Computed values

According to harmonic transition-state theory on optB88-vdW//rev-vdW-DF2, the reaction AlH(Cp)* → AlH* + (Cp)* on Al-terminated Al3Ti(110) (remark: the same calculation in rev-vdW-DF2 missed its lab check on barriers; the saddle has no imaginary mode on a rigid slab) has a log10 k_fwd (s⁻¹) at 200 °C of 6.5, a log10 k_fwd (s⁻¹) at 300 °C of 7.7, a log10 k_fwd (s⁻¹) at 400 °C of 8.5 and a log10 of the site-normalized backward rate constant in s⁻¹ at unit coverages, 300 °C of 10.0.
At the optB88-vdW//rev-vdW-DF2 level, the reaction Al(iPr-amd)(CH3)2* → Al(iPr-amd)(CH3)* + CH3* on Al/Ni-terminated NiAl(110) (iPr-amd: N,N'-diisopropylacetamidinate) (remark: this method puts whole depositions too far uphill) shows a ΔE of reaction with adsorbates at infinite separation of -0.21 eV.
At the HSE06 on r2SCAN geometries level, an O atom (bonded to 2 In and 2 Zn at 1.94 to 2.30 Å) in amorphous In-Zn mixed oxide with a molar In-to-Zn ratio of 1:1 (quenched structure 3, no defects) (remark: such values missed their lab check; a learned potential made the glass) shows a C_Q(¹⁷O) of 2.74 MHz.
According to transition-state theory on ωB97M-V//r2SCAN+rVV10, the reaction C4H9S* + H2O → BuSH + OH* at a full inhibitor layer of butanethiol (bound by BuSH + OH* → C4H9S* + H2O; 3.1 per nm²) on amorphous Ta₂O₅ surface with an OH density of 4.7 nm⁻² (A = 1.27 nm², P = 10 Pa) (remark: r2SCAN+rVV10 missed its lab check on layers' densities and losses; one patch of a glass that a learned potential made; the slab has a lower form) has a log10 of the net turnover frequency in s⁻¹ at 150 °C, neglecting competing reactions of 3.5, a log10 of the net turnover frequency in s⁻¹ at 250 °C, neglecting competing reactions of 3.0, a log10 of the net turnover frequency in s⁻¹ at 350 °C, neglecting competing reactions of 2.6 and a log10 of the net turnover frequency in s⁻¹ at 450 °C, neglecting competing reactions of 2.4.
At the optB88-vdW//rev-vdW-DF2 level, the bond scission of adsorbed CCH₂CHC that gives CCHCHC* and H* on ruthenium (0001) (remark: not checked against measurements) shows a ΔE of reaction with adsorbates at infinite separation of -0.33 eV.
At the optB88-vdW//rev-vdW-DF2 level, SiHN(CH₃)₂ adsorbed on Ni-terminated δ-Ni₂Si(100) (axes b < a < c) (remark: the same calculation in rev-vdW-DF2 missed its lab check) shows a formation energy ΔEf with respect to gaseous CH₄, NH₃, SiH₄ and H₂ of -0.19 eV.
At the rev-vdW-DF2 level, the splitting of surface-bound C₂H₂ into 2 surface-bound CH fragments on rhodium(111) with a pre-existing oxygen coverage of 11.9 atoms per nm² (in-plane cell area 1.01 nm²) (remark: the layer rearranges into a higher form than its reference, and a lower one may exist) shows a C–C distance at the transition state (breaking bond) of 1.87 Å, a modulus of the imaginary harmonic frequency of the transition structure on a rigid slab of 580 cm⁻¹, a net Bader charge of the adsorbate at the transition state of -0.30 e and a zero-point energy correction to the forward activation energy of -0.08 eV.
According to rev-vdW-DF2, CH₃C(ads) on nitrogen-terminated ε-TaN(101̄1) (remark: this method missed its lab check) has a formation energy relative to CH₄(g) and H₂(g) of 0.82 eV.
According to scalar-relativistic r2SCAN, an isolated Fe⁰–Mo⁰ atom pair (different orbitals for different spins, lowest state found) has a N↑ − N↓ at 0.25 Å separation of 0.00, a N↑ − N↓ at 0.3 Å separation of 0.00, a N↑ − N↓ at 0.35 Å separation of 0.00, a N↑ − N↓ at 0.4 Å separation of 0.00, a N↑ − N↓ at 0.45 Å separation of 0.00 and a N↑ − N↓ at 0.5 Å separation of 0.00.
According to LAK on r2SCAN geometries, a Ga atom (bonded to 5 O; to 4 O without the defect; 3.83 Å from the defect) at an O vacancy holding one H (charge +1; as H on metal; the missing O was bonded to 2 Ga and 1 Zn; nearest metals Ga at 1.8 Å, Zn at 2.0 Å, Ga at 2.5 Å, Zn at 3.1 Å and Ga at 3.3 Å) in amorphous Ga-Zn mixed oxide with a molar Ga-to-Zn ratio of 2:1 (remark: such values missed their lab check; a learned potential made the glass) has a ⁷¹Ga C_Q of -13.4 MHz.
At the r2SCAN level, alpha-diplatinum silicide (remark: not checked against measurements) shows a Fermi surface area (both spin channels included) of 28.3 Å⁻², a mean Fermi velocity vF of 12.2 ×10⁵ m/s and a Fermi-level DOS per atom of 0.235 states/(eV atom).
According to scalar-relativistic r2SCAN, an isolated N⁰–K⁰ atom pair (screened-to-unscreened ratio of the internuclear potential, for the lowest state found) (remark: not checked against measurements) has a Coulomb screening factor for atoms 0.8 Å apart of 0.0299, a Coulomb screening factor for atoms 0.9 Å apart of 0.0193, a Coulomb screening factor for atoms 1 Å apart of 0.0125, a Coulomb screening factor for atoms 1.1 Å apart of 0.00827, a Coulomb screening factor for atoms 1.2 Å apart of 0.00567 and a Coulomb screening factor for atoms 1.3 Å apart of 0.00406.
According to HSE06, LiMgAuSn (F-43m) (r2SCAN structure) (remark: the lattice has imaginary phonons at 295 K in one or more functionals) has a ρ₀λ product (constant mean free path approximation) of 30.1 ×10⁻¹⁶ Ω m².
According to PBEsol, Ru2Si (Pnma) (r2SCAN structure, axes b < a < c) has a ballistic conductance per unit area across the (001) plane of 0.544 ×10¹⁵ S/m², a ballistic conductance per unit area across the (100) plane of 0.511 ×10¹⁵ S/m², a ballistic conductance per unit area across the (010) plane of 0.745 ×10¹⁵ S/m², a ballistic conductance per unit area across the (110) plane of 0.654 ×10¹⁵ S/m², a ballistic conductance per unit area across the (101) plane of 0.553 ×10¹⁵ S/m² and a ballistic conductance per unit area across the (011) plane of 0.689 ×10¹⁵ S/m².
At the ωB97X-D3(BJ) level, gaseous RuCl4 (name: ruthenium tetrachloride) (remark: a ground state's spin is unsure) shows a distance between the central Ru atom and a coordinating Cl atom of 2.163 Å, a smallest Cl–Ru–Cl bond angle of 109 ° and a ∠(Cl–Ru–Cl)_max of 110 °.
According to PBEsol, diffusion of the Al self-interstitial along the Σ7 (321)[-111] symmetric tilt grain boundary in CsCl-type RuAl (remark: not checked against measurements; a path might leave an antisite behind; may depend on the cell's width) has a migration barrier along [14̄5] of 2.37 eV.
According to HSE06 on r2SCAN geometries, an In atom (bonded to 5 O at 2.10 to 2.20 Å) in amorphous InGaZnO₄ cooled from the melt at 3 K/ps (quenched structure 5, no defects) (remark: such values missed their lab check, which had only other elements; a learned potential made the glass) has a ¹¹⁵In C_Q of -139 MHz.
At the r2SCAN on r2SCAN+rVV10 geometries level, the reaction Si-O + HF → Si-F + H-O of one molecule with one Si-O bond in organosilicate glass (SiCOH) with CH3/Si = 1/3 (Si₃₀C₁₀O₅₅H₃₀ model) (single site chosen for low product energy, bond length: 1.63 Å, attacked Si coordination: 3 O + 1 C, leaving O coordination: 2 Si, bond angle at that O: 151°) (remark: not checked against measurements; the glass is a bond-switching model) shows an initial-state energy (molecule next to the bond) referenced to the free gas and the bare glass of 0.00 eV.
According to ωB97M-V/SMD//B3LYP-D4 with 12 explicit outer waters and a learned potential's vibrations, the aqueous conversion of [CoCl(OH)(H2O)3] (trigonal bipyramidal, quartet) to [CoCl(OH)(H2O)4] (octahedral, quartet) (balanced with H2O(l)) (remark: not checked against measurements; unsure by about 10 kJ/mol) has a Gibbs energy change under standard-state conditions at 25 °C of 0.0 kJ/mol.
At the PBE0-D3(BJ)/SMD//B3LYP-D4 level, the aqueous cleavage of the Zn-O bond of Zn(OH)(H2O)2-OIn(OH)2(H2O) (a cluster model of an oxide of In, Ga, Zn or Sn, such as IGZO or ITO) by OH⁻ (3 further explicit waters, etchant at 1 mol/L, hydrolysis) (remark: this method missed its lab check; the metal has fewer neighbors than in many solids, so may react far more easily than its film; the metal may hold too few waters; ωB97M-V's barriers on metals are below measured ones; forms with a further bridge, which can be much lower, were left out) shows a Gibbs energy of activation at 25 °C taken as the largest increase from the reactants or any preceding minimum of 45.3 kJ/mol and a log10 of the pseudo-first-order Eyring rate constant per bond in s⁻¹ at 25 °C and 1 mol/L etchant of 4.9.
At the CCSD(T)//ωB97X-D3(BJ) level, gas-phase formation of the bare Sb⁺ ion via e⁻ + Sb(SiH₃) → Sb⁺ + SiH₃ + 2e⁻ (remark: not checked against measurements; an atom's spin-orbit lowering may be too small) shows a reaction threshold energy from thermochemistry at 0 K of 10.77 eV.
At the HSE06 level, substitutional yttrium on the lanthanum site (Y_La) in hexagonal lanthanum sesquioxide (remark: this charge state isn't settled) shows a shortest Y–O bond length, q = +2 of 2.18 Å, an off-center distance of the Y dopant, charge state +2 of 0.34 Å, a shortest Y–O bond length, q = -2 of 2.19 Å and an off-center distance of the Y dopant, charge state -2 of 0.11 Å.
At the PBEsol level, NaCl-type scandium monoarsenide (structure optimized with r2SCAN) shows a ρ₀λ product (constant mean free path approximation) of 39.9 ×10⁻¹⁶ Ω m².
According to HSE06, Hf adsorbed on free-standing single-layer 2H-WS₂ (remark: the same atoms are lower as another defect; such sites, shapes and spins missed their lab check) has a Hf height above the top atomic layer in charge state +1 of 1.73 Å, a Bader net charge on hafnium in charge state +1 of 1.15 e, a nearest-neighbor Hf–S distance in charge state 0 of 2.43 Å, a Hf height above the top atomic layer in charge state 0 of 1.65 Å, a Bader net charge on hafnium in charge state 0 of 1.09 e and a spin magnetic moment per supercell, charge state -1 of 1 μ_B.
At the B2GP-PLYP-D3(BJ)//ωB97X-D3(BJ) level, the reaction CFCl₃(g) → CCl₃(g) + F(g) (remark: not checked against measurements) shows a bond dissociation energy at 0 K of 4.38 eV.
According to RPBE, phosphorus substituted for titanium at the (131) twin boundary in C54-structured TiSi₂ (A = 0.73 nm² per solute, unit cell set with c > b > a) (remark: not checked against measurements) has a ΔW_sep per solute atom (Rice-Wang), solute at the most stable site of either fracture surface, negative for embrittlement of -1.94 eV.
At the r2SCAN level, Mo (molybdenum) (Im3̄m) (uniaxial tension along [100] superimposed on a constant hydrostatic tensile stress of 2 GPa, other stress components relaxed, stress and strain relative to the hydrostatic state) shows a minimum Mo–Mo distance at maximum stress among atoms that are neighbors in the unstrained crystal of 2.8 Å and a length of the longest original Mo–Mo bond at the stress maximum of 3.55 Å.
At the one-shot HSE06 on r2SCAN+rVV10 orbitals and geometries level, a free-standing HfO₂ slab (parent phase: polar orthorhombic Pca21, orientation: (101), cation layers: 12) (P ∥ c, OH⁻(ads) on the P+ face and H⁺(ads) on the P− face, 1 of each per 36 Å² cell) (remark: not checked against measurements; sensitive to the arrangement of H) shows an ionisation energy change ΔIE from the bare film (bulk band-edge reference, two-face average) of -0.56 eV.
According to r2SCAN on r2SCAN+rVV10 geometries, an F atom (bonded to Si of the surface) of reacted MoF6 (split into F5Mo (on N) and F (on Si)) on a-Si₃N₄ with 4.3 NH₂/nm² and 4.3 NH/nm² (adsorbed at a surface density of 0.86 × 10¹⁴ per cm²) (remark: one small patch, and a learned potential made the glass; the surface is metastable, as it has a lower form; other products may be lower) has a Bader atomic charge q(F) in the electronic ground state of -0.85 e, a F Bader charge (core-hole state, incl. hole charge) of -0.03 e and an adsorbate's uptake of Bader electrons in response to core ionisation (overstates the charge transfer) of 0.02.
At the ωB97X-D3(BJ) level, gaseous MoF5⁻ (triplet, anion of: molybdenum pentafluoride) shows a min. Mo-F distance (centre to ligand) of 1.871 Å, a longest centre–ligand distance r_max(Mo–F) of 1.979 Å, a smallest F–Mo–F bond angle of 90 ° and a ∠(F–Mo–F)_max of 180 °.
At the CCSD(T)//ωB97X-D3(BJ) level, the gas-phase dissociative electron attachment e⁻ + BCl(OtBu) → BCl⁻ + OtBu (remark: not checked against measurements) shows a reaction threshold energy from thermochemistry at 0 K of 4.25 eV.
At the r2SCAN+rVV10 level, Hf₀.₅Zr₀.₅O₂ in the tetragonal P42/nmc phase with 3.12% carbon substitution on the cation sublattice (zero stress, one Zr₁₆Hf₁₅CO₆₄ special quasirandom structure (SQS)) (remark: the tetragonal cell is distorted, and is tetragonal only on average) shows an average AIM (Bader) charge of C of 2.36 e, an average AIM (Bader) charge of Hf of 2.74 e, an average AIM (Bader) charge of Zr of 2.69 e and an average AIM (Bader) charge of O of -1.35 e.